{"formula": "Tl5Cl3Br2", "sg": "C2/m", "case": "(010) surface, 8.8 Å film", "xc": "PBEsol", "γ_surf [J/m^2]": 0.14}
{"formula": "Ti3In3Al2", "sg": "P-62m", "case": "(10-10) surface, 12.8 Å film", "xc": "r2SCAN+rVV10", "γ_surf [J/m^2]": 1.59}
{"formula": "KTaN2", "sg": "I-42d", "case": "(110) surface, 8.2 Å film", "xc": "SCAN+rVV10", "remark": "doubtful: it includes the strain energy of another functional's geometry", "γ_surf [J/m^2]": 1.91}
{"formula": "Sc4Ni5Zn", "sg": "P4/mmm", "case": "(110) surface, 4.4 Å film", "xc": "HSEsol", "remark": "doubtful: it includes the strain energy of another functional's geometry", "γ_surf [J/m^2]": 1.39}
{"formula": "Nb5W2", "sg": "I4/mmm, #139", "case": "(100)-oriented surface, t_film = 8.0 Å", "xc": "PBEsol", "γ_surf [J/m^2]": 3.12}
{"formula": "BaAu2GeTe4", "sg": "I222", "case": "(010) surface, 11.9 Å film", "xc": "optPBE-vdW", "remark": "doubtful: it includes the strain energy of another functional's geometry", "γ_surf [J/m^2]": 0.24}
{"formula": "Sc4Zr", "sg": "I4/m, #87", "case": "(110)-oriented surface, t_film = 10.1 Å", "xc": "r2SCAN", "γ_surf [J/m^2]": 1.35}
{"formula": "YbFe4Ge2", "sg": "P42/mnm, #136", "case": "(100)-oriented surface, t_film = 7.1 Å", "xc": "HSE06", "remark": "doubtful: it includes the strain energy of another functional's geometry", "γ_surf [J/m^2]": 1.39}
{"formula": "ordered Cd0.2Zn0.8S0.6Se0.4", "sg": "I-4m2, #119", "case": "(100)-oriented surface, t_film = 7.8 Å", "xc": "PET-OMat-S (machine-learned potential)", "γ_surf [J/m^2]": 0.32}
{"formula": "ordered PbS0.5Se0.25Te0.25", "sg": "R-3m, #166", "case": "(10-10)-oriented surface, t_film = 6.2 Å", "xc": "MACE-MPA-0 (machine-learned potential)", "γ_surf [J/m^2]": 0.31}
{"formula": "ordered Ta1.5Nb1.5Pt", "sg": "R32, #155", "case": "(10-10)-oriented surface, t_film = 6.3 Å", "xc": "HSE03", "remark": "doubtful: it includes the strain energy of another functional's geometry", "γ_surf [J/m^2]": 2.75}
{"formula": "monoclinic wolframite-type cupric tungstate", "sg": "P2/c, #13", "case": "(001)-oriented surface, t_film = 10.0 Å", "xc": "MACE-MPA-0 (machine-learned potential)", "remark": "not the ground state", "γ_surf [J/m^2]": 0.59}
{"formula": "YbPdPb", "sg": "P-62m, #189", "case": "(10-10)-oriented surface, t_film = 6.8 Å", "xc": "HSE06", "remark": "doubtful: it includes the strain energy of another functional's geometry", "γ_surf [J/m^2]": 0.87}
{"formula": "Ag2SnS2Te", "sg": "Cmc21", "case": "(100) surface, 18.4 Å film", "xc": "r2SCAN", "γ_surf [J/m^2]": 0.20}
{"formula": "MoPd5", "sg": "Cmmm, #65", "case": "(010)-oriented surface, t_film = 5.8 Å", "xc": "MS-B86bl", "remark": "doubtful: it includes the strain energy of another functional's geometry", "γ_surf [J/m^2]": 1.46}
{"formula": "zircon-type ytterbium vanadate", "case": "(100)-oriented surface, t_film = 3.5 Å", "xc": "LDA", "remark": "doubtful: it includes the strain energy of another functional's geometry", "γ_surf [J/m^2]": 0.78}